First-principles data

crystal & case & functional & remark & van der Waals gap (distance between facing atomic planes) [angstrom] & potential step (top vacuum minus bottom vacuum) [mV] & rigid-layer shear mode frequency [cm-1] & rigid-layer LBM frequency [cm-1] & ΔE$_{VB}$ at K (two highest valence bands) [meV] & interlayer electrostatic potential difference (top minus bottom, averaged over each layer's atoms) [mV] \\
\hline
van der Waals bilayer of WSSe in AbA BcB registry with the Se sides of its two Se-W-S layers facing each other & compressive normal stress of 1 GPa across the layers, letters run bottom to top, capital letters denote anions & r2SCAN+rVV10 & not checked against measurements & 3.204 & -47.0 & 16.8 & 31.0 & 59 & -45.2 \\